Computed values

DFT-PBE predicts that magnesium carbonate(110) (Pnma, #62) (9.4 Å film) has a computed smallest direct gap of 3.819 eV.
PBE+D3(BJ) predicts that Sb_Te⁰ (site 4 of 4) in ScSb₃Se₂Te₄ (Cm, #8) (30-atom cell) has a computed widest gap near the Fermi level of 0.512 eV and a computed gap between filled and empty levels of 0.000 eV.